Calculated properties

DFT (r2SCAN) gives the N<sub>O</sub> defect in rhombohedral indium gallium zinc oxide (space group R3m) (ordered model, neutral defect with 1 unpaired electron, O site with 3 Ga and 1 Zn nearest neighbors) a distance from N to Ga (the 3 nearest Ga) of 1.93 Å, a stretching force constant between N and Ga (the 3 nearest Ga) of 10.0 eV/Å², a distance from N to Zn (the nearest Zn) of 2.52 Å and a stretching force constant between N and Zn (the nearest Zn) of -0.8 eV/Å².